Computed values

crystal	symmetry	system	functional	remark	result
4H-SiC	No. 186	aluminum-scandium pair (Al_Si–Sc_Si), in its lowest form at each charge	r2SCAN meta-GGA	the spin is unsure; not checked against measurements	relaxation volume in charge state 0 12.6 Å3; biaxial strain coefficient of the formation energy, (001) plane, tensile strain positive, charge state q = 0 -367 meV/%; lowest slope of formation energy vs. tensile strain among defect orientations, uniaxial stress along [100], charge 0 -163 meV/%; dE_f/dε for uniaxial stress ∥ [100] (ε > 0 in tension, q = 0, max. over orientations) -139 meV/%
Ru(EtCp)2 adsorbed on Al-terminated RuAl(100) precovered with 13.6 H per nm²	-	1.61 nm² cell	optB88-vdW//rev-vdW-DF2	the same calculation in rev-vdW-DF2 missed its lab check on clean surfaces	adsorption energy, with more negative values meaning stronger binding -1.74 eV
a-In–Ga–Zn–O with cation ratio In:Ga:Zn = 1:1:2	-	In atom (bonded to 5 O; 2.81 Å from the defect) at an O vacancy holding two H (charge +2; as one H on metal and a hydroxyl; the missing O was bonded to 1 In, 1 Ga and 2 Zn; nearest metals Zn at 2.0 Å, Zn at 2.0 Å, In at 2.2 Å, Ga at 2.4 Å and Zn at 3.4 Å)	r2SCAN meta-GGA	such values missed their lab check, which had only other elements; a learned potential made the glass	¹¹⁵In nuclear quadrupole coupling constant (C_Q) -289 MHz; EFG tensor asymmetry 0.17
CuAu-I ordered InGaAs2	No. 115	scandium replacing gallium, In and Ga in alternate (001) planes (the real alloy is mostly random), charge 0	r2SCAN meta-GGA	-	⟨q_Bader⟩ over 4 As atoms at 2.6 Å from the defect centre -0.95 e; ⟨q_Bader⟩ over 8 In atoms at 4.2 Å from the defect centre 0.70 e; ⟨q_Bader⟩ over 4 Ga atoms at 4.2 Å from the defect centre 0.69 e
MgZnSe2	No. 115	molybdenum replacing zinc, an ordered alloy	r²SCAN+rVV10	-	d_NN(Mo–Se) at q = -1 2.61 angstrom; Mo dopant offset from the lattice site at q = -1 0.54 angstrom
theta-Al2O3	-	gallium-magnesium pair (Ga_Al–Mg_Al), charge 0, spin 1/2, on the Al site with 4 O at a mean 1.77 Å and the Al site with 6 O at a mean 1.93 Å, about C1 symmetry, nucleus: Mg with 6 O at 1.96 to 2.13 Å, part of the defect, 2.13 Å from the atom with the most spin	PBEsol on HSE06 geometries	HSE06, which gave the structure, may spread the hole too far	C_Q(²⁵Mg) 6.03 MHz; net unpaired spin inside the atomic Voronoi polyhedron -0.003 electrons
antipolar orthorhombic (Pbca) Hf0.5Zr0.5O2	-	clamped to the polar phase's (011) plane at 0% biaxial strain, in its own lowest orientation, one quasi-random Hf16Zr16O64 cell	r²SCAN+rVV10	not checked against measurements	shortest pseudocubic lattice parameter 5.013 angstrom; intermediate pseudo-cubic cell parameter 5.068 angstrom; largest pseudocubic lattice parameter 5.250 angstrom
reaction Zr(N(CH3)2)3(Cp)* + H* → Zr(N(CH3)2)3* + CpH* on Al-terminated D023-ZrAl3(110)	-	-	optB88-vdW//rev-vdW-DF2	the same calculation in rev-vdW-DF2 missed its lab check; a lower path, on which other bonds change too, may exist; a lower minimum lies just before the saddle	reaction barrier referenced to the separately adsorbed reactants 1.34 eV
monoclinic HfO2	-	tungsten-hydrogen pair (W_Hf–H_i), charge -1, spin 1, about C1 symmetry, nucleus: Hf with 7 O at 2.03 to 2.27 Å, 3.3 Å from the atom with the most spin	r²SCAN on HSE06 geometries	hardly checked against measurements for such a metal; the isotropic part lacks core polarization	isotropic hyperfine coupling constant of ¹⁷⁷Hf 11.9 MHz; ¹⁷⁷Hf anisotropic hyperfine parameter b (A∥ = a + 2b) 0.33 MHz
rhombohedral LaAlO3	No. 167	diffusion of the F_O-V_O complex, path: the lowest for long-range travel, charge +1	DFT (PBEsol)	rough, as the host's stress is far from linear; a rival form or path lies close; the pair may not be bound; an unconfirmed saddle; not checked against measurements	lowest eigenvalue of the saddle-point elastic dipole tensor relative to the orientation-averaged ground state (positive for lattice expansion) 0.2 eV; second-largest eigenvalue of the migration dipole tensor P_sad − ⟨P_gs⟩, ground state averaged over its orientations, positive sign for dilation 9.4 eV; max. principal value of the migration dipole tensor, transition state minus orientational average of the ground state (> 0 for expansion) 14.2 eV
indium gallium oxide (amorphous, 1 In per 2 Ga)	-	24 In atoms, defect-free, quenched sample 6	r2SCAN meta-GGA	not checked against measurements; a learned potential made the glass	mean initial-state 1s binding energy of the 9 In atoms bound to 5 O minus that of all In atoms 0.21 eV; mean initial-state 1s binding energy of the 14 In atoms bound to 6 O minus that of all In atoms -0.13 eV
baddeleyite (ZrO2)	-	aluminum-carbon pair (Al_Zr–C_O), charge +2, spin 1/2, on the O site with 3 Zr at a mean 2.09 Å, about C1 symmetry, nucleus: Zr with 7 O at 2.03 to 2.36 Å, 3.41 Å from the atom with the most spin	HSE06 hybrid DFT	the isotropic part is numerically unsure by about 3 MHz; the isotropic part lacks core polarization	A(⁹¹Zr) principal value (smallest in magnitude) -5.31 MHz; ⁹¹Zr hyperfine interaction tensor eigenvalue of second-largest magnitude -5.56 MHz; ⁹¹Zr principal hyperfine coupling constant of largest magnitude -8.60 MHz
Si3N4 (amorphous, surface NH2: 4.3 nm⁻², surface NH: 4.3 nm⁻²)	-	etch step (*N)3Si(OH) + H2O(g) + H2O(g) → (*N)2Si(OH)2 + *NH + H2O(g) (H2O breaking the Si-N back bond, with a second H2O as the proton's relay), at the Si that starts bonded to O at 1.65, N at 1.74, N at 1.75 and N at 1.77 Å, whose 1.75 Å bond breaks, 1.16 nm² cell	r²SCAN+rVV10	not checked against measurements; one patch of a glass that a learned potential made; one site of one small amorphous model; the surface is metastable, as it has a lower form	pre-reaction coadsorption energy of the two molecules (negative values indicate binding) -1.30 eV; energy of the separated products relative to the separated reactants for the best site found -0.81 eV
Ir	Fm-3m	free-standing 3.11 nm thick (111) film, 14 atomic layers, with 7.8 N atoms/nm² adsorbed in an ordered layer on the top face, 300 K, current along [10-1]	RPBE on rescaled r²SCAN geometries	not checked against measurements	ballistic conductance per unit width 58.7 G₀/nm; ballistic Landauer conductance per cross-sectional area G/A 1.45 ×10¹⁵ S/m²; ballistic conductance per unit area relative to bulk 0.726; σ/σ_bulk (same constant τ) 0.528; ballistic conductance normalised by that of the bare film for the same transport direction 0.841
(101)-oriented alpha-cristobalite SiO2 with 4.9 Q3 Si-OH surface sites per nm²	-	band of the O-H stretch of weakly hydrogen-bonded OH bonded to Si (the lower in wavenumber of 2 such; 2 modes per cell) at the reacting site before the step O-H* + Mo(NtBu)2(NMe2)2 → O-Mo(NtBu)2(NMe2)* + HNMe2, 1.6 nm² cell	r²SCAN+rVV10	not checked against measurements	IR intensity per cell with the field normal to the surface 36 km/mol
clean GaAs(111)B-2×2	-	reaction Zn(CH3)2(g) → ZnCH3* + CH3* (dissociative adsorption) at two atoms of one trimer (bare As and bare As), 1.66 nm² cell	r²SCAN+rVV10	this method missed its lab check on barriers	activation barrier from the adsorbed state 0.84 eV; transition-state energy relative to the separated reactants 0.47 eV; reverse barrier height E_b,rev 1.33 eV; overall activation energy, largest rise from any state to a later one 0.84 eV
indium gallium oxide (amorphous, 2 In per 1 Ga)	-	O atom (bonded to 3 In; 2.82 Å from the defect) at interstitial H (charge -1; as H on metal; nearest metals Ga at 1.7 Å, In at 1.9 Å, In at 2.9 Å, In at 3.2 Å and Ga at 3.6 Å)	r2SCAN meta-GGA	such values missed their lab check; a learned potential made the glass; usually not the lowest form at this charge	C_Q(¹⁷O) 5.63 MHz; EFG tensor asymmetry 0.35
SiH3SiH2SiH2 adsorbed on Si-terminated TaSi2(10-12) precovered with 7.9 CH3O per nm²	-	1.53 nm² cell	RPBE//rev-vdW-DF2	the same calculation in rev-vdW-DF2 missed its lab check on clean surfaces; the surface itself rearranges; the layer rearranges into a lower form than its reference; an adsorbed state may be short-lived; the layer has a lower arrangement that the search missed; the search may have missed a lower arrangement of the layer; may include a further rebuilding of the surface	coverage-induced change in adsorption energy from the clean surface (positive if weaker) 1.50 eV
HfZrO4	Pc	interstitial O, net spin 0 μB at charge 0 and 1 μB at charge -1	HSE06 hybrid DFT	one charge is never the lowest (negative U)	configuration coordinate displacement ΔQ for the 0/-1 transition 3.65 amu^½ Å; maximum atomic displacement between charge states 0 and -1 0.42 angstrom
Ge(110) whose top-layer Ge atoms each carry one H	-	1.36 nm² cell	HSE06//r²SCAN+rVV10	-	E_VBM − E_vac for the upper half of the slab -4.59 eV; LUMO level of the upper half of the slab relative to vacuum -3.19 eV
near-interface Ge dangling-bond defect backed by one Ge and two Si at SiO2 on relaxed Si0.5Ge0.5(001)	-	0.9 Å into the Si0.5Ge0.5 from interface 1, total charge 0, reaction: Ge• + HF → Ge-F + H	RPBE	one path at one site in one model; not checked against measurements	E(separated products) − E(separated reactants) 1.30 eV
amorphous In-Ga-Zn oxide (In:Ga:Zn = 1:3:2)	-	Ga atom (bonded to 4 O; 2.39 Å from the defect) at interstitial H (charge +1; as a hydroxyl; nearest metals Ga at 2.4 Å, In at 2.5 Å, In at 2.5 Å, Zn at 2.7 Å and Ga at 2.9 Å)	r2SCAN meta-GGA	not checked against measurements; a learned potential made the glass; without the cell's charged background, about 0.2 eV higher per unit of positive charge; with the core hole its sign may differ	Ga 1s binding energy shift in the initial-state approximation, relative to the Ga mean in the pristine film 0.22 eV; initial-state Ga 1s core-level shift (CLS) from the same atom's binding energy in the pristine structure 0.21 eV
In on the P site near the interface of Al2O3 on In-terminated InP(001)	-	7.8 Å into the InP from interface 2, the lower cation-terminated (001) face of InP against Al2O3, at a site bonded to 4 In	TASK	one site in one model; includes a wider rearrangement of the stack; the same calculation in HSE06 missed its lab check	effective correlation energy U for defect charge q = +2 0.36 eV
diamond cubic Si	Fd-3m	Zn on Si's site next to interstitial Cr, charge 0, spin 2, about Cs symmetry, nucleus: Zn with 4 Si at 2.28 to 2.53 Å and 1 Cr at 2.45 Å, part of the defect, 2.45 Å from the atom with the most spin	r²SCAN on HSE06 geometries	the isotropic part lacks core polarization	⁶⁷Zn isotropic hyperfine interaction A_iso -0.44 MHz; Zn-67 anisotropic HFCC A_dip (A∥ = A_iso + 2A_dip) -1.39 MHz
a-In–Ga–Zn–O with cation ratio In:Ga:Zn = 5:1:6	-	O atom (neighbours Zn at 2.02 Å (which has 4 O), Ga at 2.07 Å (5 O), Zn at 2.10 Å (4 O), In at 2.21 Å (5 O); 3.83 Å from the defect) at an O vacancy (charge +2; the missing O was bonded to 4 Zn; nearest metals Zn at 2.0 Å, Zn at 2.1 Å, Zn at 2.1 Å, Zn at 2.3 Å and Ga at 3.3 Å), 1 eV broadening, energy scale calibrated to ZnO's measured peak	LAK with a full core hole on r²SCAN geometries	such values missed their lab check; a learned potential made the glass	oxygen K-edge absorption peak energy (5th of 6 peaks) 541.0 eV; oxygen K-edge absorption peak energy (6th of 6 peaks) 546.0 eV
Zn on Hf's site near the interface of amorphous HfO2 on amorphous InGaZnO4	-	0.5 Å into the amorphous HfO2 from interface 2, at a site bonded to 8 O	r2SCAN meta-GGA	one site in one model; involves a charge at which the stack's own anions bond to each other; not converged with the cell's size; the same calculation in HSE06 missed its lab check	effective correlation energy U for defect charge q = -1 0.20 eV
interstitial H near the interface of Al2O3 on cation-terminated In0.5Ga0.5As(001)	-	0.4 Å into the amorphous Al2O3 from interface 1, the upper cation-terminated (001) face of In0.5Ga0.5As against Al2O3, bonded to 1 O at charge +1, bonded to 1 In at charge -1	HSE06 hybrid DFT	one site in one model	net spin moment of the cell at charge -1 0.00 μ_B; shortest bond length of the H atom, to In, charge state -1 1.729 angstrom; IAO partial charge on H (charge state -1) -0.15 e
amorphous Si40O70 (SiOₓ, x = 1.75)	-	one NH3 molecule, at one cell's bottleneck, in a ring of 7 Si and 7 O atoms, centred 1.78 Å from the nearest atom of the undisturbed glass, closest contact N to Si 1.93 Å	transition-state theory on r²SCAN+rVV10	not checked against measurements; the glass is a bond-switching model; uncertain by an order of magnitude or more; a real film may be far more permeable	decadic logarithm of the gas permeability coefficient in mol·m⁻¹·s⁻¹·Pa⁻¹ for that cell at infinite dilution and 200 °C -21.9; decadic logarithm of the gas permeability coefficient in mol·m⁻¹·s⁻¹·Pa⁻¹ for that cell at infinite dilution and 400 °C -20.1; decadic logarithm of the gas permeability coefficient in mol·m⁻¹·s⁻¹·Pa⁻¹ for that cell at infinite dilution and 900 °C -18.2
O-vacancy defect near the interface of an amorphous SiO2 film on amorphous InGaZnO4	-	5.6 Å into the amorphous SiO2 from interface 2	HSE06 hybrid DFT	one site in one model; one charge is only metastable; this method missed its lab check	(+2/+1) charge transition level above the VBM of amorphous InGaZnO4 3.98 eV
W5Si3	No. 140	single additional W atom, having taken the site of one Si, which it pushed off	PBEsol + defect scattering theory	not checked against measurements; less reliable, as a host atom has left its site; spin-orbit coupling would change it	direction-averaged residual resistivity per atomic percent in the dilute limit 123 μΩ cm per at.%
reaction Al(CH3)3* → Al(CH3)2* + CH3* on Al-terminated γ-TiAl(110) precovered with 3.7 CH3CH(CH3)O per nm²	-	1.37 nm² cell	harmonic transition-state theory on r²SCAN+rVV10//rev-vdW-DF2	the same calculation in rev-vdW-DF2 missed its lab check on clean surfaces' barriers; an adsorbed state may be short-lived; it may split as it lands; the layer rearranges into a higher form than its reference, and a lower one may exist; the search may have missed a lower arrangement of the layer; the barrier may be far too high, as the top wasn't joined to the reactant; no saddle, as the path falls straight to the products; the slab's lower magnetic state isn't used	log10 of the rate constant of the forward reaction in s⁻¹ at 200 °C 5.9; log10 of the rate constant of the forward reaction in s⁻¹ at 300 °C 6.5; log10 of the rate constant of the forward reaction in s⁻¹ at 400 °C 7.0
reaction 5 MoO2Br2(g) + 18 SiH3N(CH3)2(g) → Mo5Si3(s) + 18 HN(CH3)2(g) + 5 SiBr2(g) + 10 SiO(g) + 18 H2(g)	-	-	ωB97M(2) with measured sublimation enthalpies and rev-vdW-DF2's formation energy of the solid	the same calculation in ωB97M-V missed its lab check	reaction enthalpy at 298 K 14.55 eV